DFT results

FrNa<sub>2</sub>SbS<sub>4</sub> (I-42m, tetragonal), (1 0 0) surface, film thickness 7.3 Å by TASK -> ionization energy 6.01 eV
MgNi6Ge6 (P6/mmm), (10-11) surface, 7.6 Å film by hybrid DFT (HSE06) -> density of states within about 0.2 eV of the Fermi level 0.239 states/eV per atom
Hf<sub>2</sub>IrRhAs<sub>2</sub> (P-4m2, tetragonal) by optB88-vdW -> energy of mixing from HfRhAs and HfIrAs in the F-43m structure 0.203 meV/atom
AuCoF<sub>6</sub> (P-1, triclinic), 2D sheet, 1L by DFT (PBEsol) -> net magnetic moment 0.50 μB/atom
ZrAgIn<sub>2</sub> (P4/mmm, tetragonal), Hf at the Zr position, 1-in-8 replacement by SOGGA -> density of states within about 0.4 eV of the Fermi level 0.401 states/eV per atom
Cd<sub>2</sub>HgZn<sub>3</sub>S<sub>6</sub> (P3m1, trigonal) by DFT (r2SCAN) -> lattice constant a 3.968 Å, lattice constant c 19.75 Å
Mo<sub>3</sub>VTe<sub>8</sub> (Pmm2, orthorhombic), Sb at the Te position (site 2 of 4), 1-in-16 replacement by rVV10 -> lattice constant a 3.621 Å, lattice constant b 13.77 Å, lattice constant c 6.295 Å, mean distance from the doped site to its 3 nearest neighbours 2.792 Å, change in volume per atom -1.051 %
La<sub>2</sub>Ir<sub>4</sub>CoAs<sub>3</sub> (P-4m2, tetragonal), neutral vacant Ir site (site 1 of 3), 30-atom host supercell, chemical potentials taken from the elemental phases by r2SCAN+rVV10 (remark: doubtful: it includes the strain energy of another functional's geometry) -> formation energy 0.50 eV
CaMg<sub>2</sub>PBi (P3m1, trigonal), Be at the Mg position (4-fold site), 1-in-18 replacement by DD-r2SCANH -> computed widest gap near the Fermi level 1.466 eV, computed gap between filled and empty levels 1.466 eV
Li2TiF6 (P-31m) by DFT-LDA -> bulk modulus 81 GPa
La<sub>2</sub>RhSi<sub>3</sub> (P6/mmm, hexagonal), neutral N in an interstitial position, periodic cell with 24 atoms by DFT (PBEsol) -> density of states within about 0.4 eV of the Fermi level 0.424 states/eV per atom
stannite CZGeS, iron incorporated on the copper sublattice, substituted fraction x = 1/10 by hybrid DFT (HSE06) -> computed gap between filled and empty levels 0.946 eV, net spin moment of the cell 3 μB, largest spin moment on one atom 2.773 μB
ZrICl (C2/m), sheet, 2 layers by revTPSS -> computed smallest direct gap 0.633 eV
Ir<sub>2</sub>Sb<sub>2</sub>SeS (P2<sub>1</sub>, monoclinic) by DFT (PBEsol) (remark: doubtful) -> hole mass (harmonic mean over directions) 0.416 m_e
InGa<sub>3</sub>As<sub>2</sub>Sb<sub>2</sub> (Cmm2, orthorhombic), neutral In antisite on the Ga site (site 2 of 2), periodic cell with 32 atoms by DFT (r2SCAN) -> mean outward shift of the defect site's first shell of neighbours 0.136 Å, largest shift of a host atom 0.142 Å
K<sub>2</sub>HSBr (P2<sub>1</sub>/m, monoclinic), (0 1 0) surface, film thickness 14.4 Å by PBEsol+D3(BJ) -> electron affinity 1.86 eV
triclinic CuWO<sub>4</sub> (P-1, triclinic), Nb at the Cu position, 1-in-4 replacement by DFT (r2SCAN) (remark: not the ground state) -> density of states within about 0.4 eV of the Fermi level 0.305 states/eV per atom, net spin moment of the cell 0.000 μB, largest spin moment on one atom 0.000 μB
Mg5Pt6Al (Immm), Fe substituting for Pt (13-fold site), 1 in 12 by DFT (PBEsol) -> density of states within about 0.4 eV of the Fermi level 0.327 states/eV per atom, spin polarisation near the Fermi level -27.58 %, net spin moment of the cell 2.101 μB, largest spin moment on one atom 2.381 μB
Y2NiN2 (I4/mmm), (001) surface, 11.9 Å film by DFT (r2SCAN) -> density of states within about 0.2 eV of the Fermi level 0.283 states/eV per atom
CaMnF<sub>6</sub> (C2/m, monoclinic), (1 0 0) surface, film thickness 7.8 Å by optPBE-vdW -> electron affinity 6.17 eV
Rh<sub>8</sub>Ni (I4/mmm, tetragonal) by PET-OMat-S (machine-learned potential) -> volume 13.7 Å³/atom
Ca<sub>4</sub>Au<sub>5</sub>Si<sub>3</sub> (Cm, monoclinic) by DFT (r2SCAN) -> density of states within about 0.4 eV of the Fermi level 0.308 states/eV per atom
W<sub>2</sub>NiB<sub>2</sub> (Immm, orthorhombic), (0 1 0) surface, film thickness 9.1 Å by DFT (r2SCAN) -> density of states within about 0.2 eV of the Fermi level 0.326 states/eV per atom
Ca<sub>3</sub>MnN<sub>4</sub> (Pmn2<sub>1</sub>, orthorhombic), Sc at the Ca position (site 1 of 2), 1-in-12 replacement by DFT (PBEsol) -> substitution energy -1.20 eV